Calculated properties

Hf2TaNbGe2 (Immm) was studied in r²SCAN, where its DOS(EF) equals 0.37 per eV per atom.
Within r²SCAN, Cu4Sn2S5 (R-3m) is found to have a DOS(EF) of 0.49 per eV per atom.
Within r2SCAN+rVV10, Ba2IrCuN (P4/mmm) is found to have a DOS(EF) of 0.37 per eV per atom.
AgCrUS4 (Imma) was studied in r²SCAN, where its DOS(EF) equals 0.057 per eV per atom.
Sc11Mg9Pd4 (Cmmm) was studied in r²SCAN, where its DOS(EF) equals 0.91 per eV per atom.
Ba2CaMg16 (R3m) was studied in r²SCAN, where its DOS(EF) equals 0.54 per eV per atom.
Within r2SCAN+rVV10, La6Ir2SeS3 (C2/m) is found to have a DOS(EF) of 0.57 per eV per atom.
Within r²SCAN, Nb6GaC4 (Cmcm) is found to have a DOS(EF) of 0.35 per eV per atom.